{"formula": "Zr diffusion in bulk hcp Ru", "xc": "DFT (r2SCAN)", "remark": "this method missed its lab check", "diffusion barrier of the Zr_RuV_Ru pair [eV]": 2.35}